Calculated properties

detailed balance with unit sticking on optB88-vdW//rev-vdW-DF2 predicts that Al(MeCp) adsorbed on Al-terminated D023-ZrAl3(110) (remark: the same calculation in rev-vdW-DF2 missed its lab check on binding energies) has a log10 of the thermal desorption rate constant k<sub>des</sub> in s⁻¹ at 200 °C of -1.5, a log10 of the thermal desorption rate constant k<sub>des</sub> in s⁻¹ at 300 °C of 1.7 and a log10 of the thermal desorption rate constant k<sub>des</sub> in s⁻¹ at 400 °C of 3.9. r2SCAN+rVV10 gives an adsorbed Zn 5-mer on clean rutile-type TiO<sub>2</sub>(110) (lowest in energy among the heaped or upright isomers) (remark: depends on the slab's thickness) a minimum Zn–Zn distance within the cluster of 2.31 Å, a shortest bond length to surface O of 1.93 Å, a net atomic charge summed over the cluster, Bader method of 1.55 e, a total Hirshfeld spin moment of the cluster of 0.0 μB and an adhesion energy relative to the free cluster frozen in its supported geometry (positive = bound) of 4.19 eV. DD-PBE0 on HSE06 geometries gives a defect pair of a Ca substitutional on Hf and a Si substitutional on Hf in m-hafnium dioxide (charge -1, spin 1/2, about C1 symmetry, nucleus: Si with 5 O at 1.67 to 1.84 Å, part of the defect, 1.73 Å from the atom with the most spin) (remark: this charge is never the stable one; the isotropic part lacks core polarization) an isotropic HFCC of ²⁹Si of 19.5 MHz and an axial component b of the ²⁹Si hyperfine tensor (A∥ = a + 2b) of -0.46 MHz. r2SCAN gives an O atom (bonded to 1 In and 2 Ga; 3.17 Å from the defect) at an O vacancy holding two H (charge +2; as one H on metal and a hydroxyl; the missing O was bonded to 1 In, 1 Ga and 1 Zn; nearest metals Zn at 1.9 Å, Ga at 2.1 Å, In at 2.9 Å, Ga at 3.3 Å and Ga at 3.3 Å) in amorphous InGaZnO_x (In/Ga/Zn molar ratio 1/2/1) (remark: such values missed their lab check; a learned potential made the glass) a nuclear quadrupole coupling constant C_Q of ¹⁷O of 6.77 MHz and an EFG asymmetry parameter η of 0.18. PBEsol on HSE06 geometries gives a defect pair of a F substitutional on O and a Zr substitutional on La in A-lanthanum(III) oxide (charge +1, spin 1/2, on the O site with 6 La at a mean 2.73 Å, about C1 symmetry, nucleus: O with 1 Zr at 2.14 Å and 3 La at 2.31 to 2.37 Å, 2.14 Å from the atom with the most spin) a ¹⁷O hyperfine coupling (A<sub>xx</sub> + A<sub>yy</sub> + A<sub>zz</sub>)/3 of -3.03 MHz, a ¹⁷O anisotropic hfi parameter (A∥ − a)/2 of -5.39 MHz and a local spin population from Voronoi analysis of 0.066 electrons. HISS predicts that oxygen vacancy near the HfSiO<sub>4</sub>/Si(001) interface (defect 7.1 Å deep in amorphous HfSiO<sub>4</sub> from its interface (no. 1) with the top surface of (001)-oriented Si, at a site with bonds to 2 Hf and 1 Si) (remark: one site in one model; a metastable level in HSE06; the same calculation in HSE06 missed its lab check) has a +1/0 CTL with respect to the VBM of Si of 0.38 eV. PBEsol on r2SCAN geometries predicts that a Pd substitutional on Ti in dititanium nitride (Ti<sub>2</sub>N) (space group P4<sub>2</sub>/mnm) (remark: not checked against measurements) has a solution energy of Pd relative to bulk Pd and bulk Ti of 2.78 eV. harmonic transition-state theory on optB88-vdW//rev-vdW-DF2 gives the reaction Ir(MeCp)(cod)* → Ir(cyclo[CCH2CH2CHCHCH2CH2CH])(MeCp)* + H* on Ir(111) precovered with 5.0 O per nm² (1.61 nm² cell, cod: 1,5-cyclooctadiene) (remark: the same calculation in rev-vdW-DF2 missed its lab check on clean surfaces' barriers; an adsorbate's ring lies on the surface, and has nearly left its metal) a common logarithm of the rate constant of the back reaction in s⁻¹ per site, at 300 °C and unit coverages of -6.0. BEEF-vdW on rev-vdW-DF2 geometries gives an ordered monolayer of the sulfonic acid C6H6O3S (R-SO3H → RSO3* + ½ H2, R = phenyl) on bare Pt(111) substrate (molecular coverage 3.75 nm⁻², 1 per periodic cell) (remark: not checked against measurements) a work function of the bare surface of 5.93 eV. LAK on r2SCAN geometries predicts that an O atom (neighbours Ga at 1.85 Å (which has 4 O), Ga at 1.93 Å (3 O), Zn at 2.08 Å (4 O); 3.7 Å from the defect) at an O vacancy holding one H (charge -1; as H on metal; the missing O was bonded to 2 Ga and 1 Zn; nearest metals Ga at 1.8 Å, Ga at 1.9 Å, Ga at 3.1 Å, Ga at 3.1 Å and Zn at 3.3 Å) in amorphous gallium-zinc oxide (2:1 Ga:Zn) (remark: such values missed their lab check; a learned potential made the glass; metals trap two of the electrons; the sign means little, as η is near 1) has a nuclear quadrupole coupling constant C_Q of ¹⁷O of 5.34 MHz and an EFG asymmetry parameter η of 0.98. ωB97X-D3(BJ) gives gaseous Pd(OH)(dmap)⁺ (doublet, cation of: (1-dimethylamino-2-propoxo)(hydroxo)palladium) (remark: the ion is at best metastable) a ZPVE of 5.150 eV. HSE06 predicts that a defect pair of a Ca substitutional on Ga and a Zr substitutional on Ga in β-gallia (space group C2/m) (charge +1, spin 1/2, on the Ga site with 6 O at a mean 2.00 Å and the Ga site with 6 O at a mean 2.00 Å, about C1 symmetry, nucleus: Ga with 4 O at 1.80 to 1.91 Å, 1.91 Å from the atom with the most spin) (remark: the isotropic part lacks core polarization) has an isotropic hyperfine parameter a(⁶⁹Ga) of -73.2 MHz and a dipolar hyperfine coupling T(⁶⁹Ga) (A∥ = A<sub>iso</sub> + 2T) of 1.84 MHz. r2SCAN+rVV10 with HSE06 band edges predicts that a W interstitial in Al<sub>2</sub>SbAs (space group P-4m2) (ordered phase of the alloy) (remark: a lower state may be missing; spin-orbit coupling matters here, and is left out; less sure for a partly filled d or f shell) has a (0/+) thermodynamic transition level above the valence band edge of 0.90 eV and a donor ionization energy (0/+) of 0.43 eV. r2SCAN on r2SCAN+rVV10 geometries gives the adsorbed product of the step Sn(NMe2)4 → Sn(NMe2)3* + NMe2* on bare Ge(100) p(2×2) surface with tilted dimers (adsorbate coverage of 0.78 per nm²) (remark: the product may have lower forms) a vacuum level with the adsorbate relative to that of the adsorbate-free surface of -1.42 eV. optB88-vdW//rev-vdW-DF2 gives AlH(CH<sub>3</sub>) adsorbed on (110)-oriented, Al/Ir-terminated IrAl after prior adsorption of 2.9 PF<sub>3</sub> per nm² (supercell area of 1.02 nm²) (remark: the same calculation in rev-vdW-DF2 missed its lab check on clean surfaces; a bond is so stretched that an adsorbate may be little more than its pieces) a formation energy relative to Al(s) and CH<sub>4</sub>(g) of -1.70 eV and a shift in adsorption energy vs. the clean surface (positive if weaker) of 0.14 eV. PBE0-D3(BJ)/SMD//B3LYP-D4 predicts that the aqueous oxidation of the Si-Si bond of SiH(NH2)2-SiH3 (a cluster model of silicon-rich nitride) by HO2⁻ (microsolvated by 3 additional H2O, c(etchant) = 1 mol/L, oxidation in multiple steps) (remark: this method missed its lab check; the change with temperature is unreliable; probably overstates the barrier, as another protonated group would leave first) has a log10 of the Eyring rate constant per bond (s⁻¹) at 80 °C and 1 M etchant of 6.8. RPBE//rev-vdW-DF2 gives CH<sub>2</sub>C(O)CHCC on the mixed aluminum/ruthenium-terminated RuAl (110) surface (remark: the same calculation in rev-vdW-DF2 missed its lab check) a ΔE<sub>form</sub> with CH<sub>4</sub>, H<sub>2</sub>O and H<sub>2</sub> gases as the energy reference of 7.37 eV. PBE0-D3(BJ)/SMD//B3LYP-D4 predicts that the wet-chemical oxidation of the germanium–silicon bond in Ge(GeH<sub>3</sub>)(SiH<sub>3</sub>)(OH)–SiH<sub>3</sub> (SiGe cluster model) by aqueous peracetic acid (microsolvated by 3 additional H2O, c(etchant) = 1 mol/L, oxidation in multiple steps) (remark: this method missed its lab check; the change with temperature is unreliable; the vibrations don't confirm a saddle; ωB97M-V's barriers for Ge and SiGe are far above those from measured etch rates) has a log10 of the Eyring rate constant per bond (s⁻¹) at 80 °C and 1 M etchant of 0.5. HSE06 predicts that a defect pair of an Al substitutional on Zr and an O vacancy defect in monoclinic zirconium oxide (space group P2<sub>1</sub>/c) (charge 0, spin 1/2, on the O site with 3 Zr at a mean 2.09 Å, about C1 symmetry, nucleus: Zr with 7 O at 2.07 to 2.29 Å, 3.4 Å from the atom with the most spin) (remark: hardly checked against measurements for such a metal; much of the isotropic part may be the PAW potential's error; the isotropic part is numerically unsure by about 3 MHz; the orbital term is left out, and may be large; the isotropic part lacks core polarization) has a smallest-magnitude principal value of the ⁹¹Zr hyperfine tensor of -9.33 MHz, an intermediate-magnitude principal value of the ⁹¹Zr hyperfine tensor of -10.3 MHz and a ⁹¹Zr principal hyperfine coupling constant of largest magnitude of -11.1 MHz. r2SCAN+rVV10//rev-vdW-DF2 predicts that the reaction SiH* → H* + Si* on Si-terminated Mo3Si(110) precovered with 17.7 F per nm² (supercell area of 1.35 nm²) (remark: not checked against measurements; the surface itself rearranges; the layer rearranges into a higher form than its reference, and a lower one may exist; an adsorbed state may be short-lived) has an energy of reaction with all species adsorbed separately of 0.81 eV. r2SCAN gives an O atom (bonded to 2 In, 1 Ga and 1 Zn; 3.52 Å from the defect) at interstitial H (charge -1; as H on metal; nearest metals Ga at 1.6 Å, Ga at 1.9 Å, Zn at 3.1 Å, In at 3.1 Å and Ga at 3.4 Å) in amorphous In-Ga-Zn oxide (In:Ga:Zn = 2:1:2) (remark: such values missed their lab check; a learned potential made the glass; usually not the lowest form at this charge; includes a lasting rearrangement of the glass) a nuclear quadrupole coupling constant C_Q of ¹⁷O of 2.54 MHz and an EFG asymmetry parameter η of 0.88. r2SCAN predicts that ZnO in the flat-layer P6_3/mmc-type hexagonal structure (planarity imposed), with Na on 4.17% and B on 4.17% of cation sites (no applied stress, one SQS realization with cell contents Zn<sub>44</sub>Na<sub>2</sub>B<sub>2</sub>O<sub>48</sub>) (remark: not checked against measurements) has an E − E<sub>wz</sub> of 130.6 meV per formula unit. rev-vdW-DF2//r2SCAN+rVV10 predicts that the etch step *Pd + *F → PdF(g) (the Pd is an adatom, and takes F from the terrace) on Pd(111) with its terrace covered by 1.0 F per nm² (1.05 nm² supercell) (remark: not checked against measurements; its electronic state is in doubt) has an energy change of the surface reaction up to the adsorbed products, without desorption of -0.21 eV. HSE06 on r2SCAN geometries gives the nearest metal to an H on metal at interstitial H (charge -1) in InGaZnO<sub>4</sub> (amorphous) (remark: such values missed their lab check, which had only other elements; a learned potential made the glass; some sites include a lasting rearrangement of the glass; most sites probably have a lower form) a 17-site mean of the magnitude of C_Q = eQV_zz/h for In-115 where the atom in question is In of 240 MHz, a minimum magnitude of the ¹¹⁵In quadrupolar coupling constant C_Q over 17 In sites of 118 MHz, a magnitude of the ¹¹⁵In NQCC C_Q, highest of 17 In-occupied sites of 441 MHz, a site-to-site variation in the absolute ¹¹⁵In quadrupole coupling constant C_Q (1σ, 17 indium sites) of 92 MHz and an average of abs(C_Q) for indium-115 over the 9 sites where it is bound to 4 O and 1 H of 267 MHz.